Calculated properties

revTPSS run on Ca2MgPt4Ge3 (P-4m2) finished: volume = 18.7 Å³ per atom
DFT-PBEsol run on In4PSb3 (I222) finished: volume = 25.1 Å³ per atom
r2SCAN+D3(BJ)-ATM+SOC run on Y2ZrCu6 (P6/mmm) finished: volume = 16.9 Å³ per atom
DFT-PBEsol run on Ag10Te4SeS (C2), 4.5 GPa finished: volume = 21.8 Å³ per atom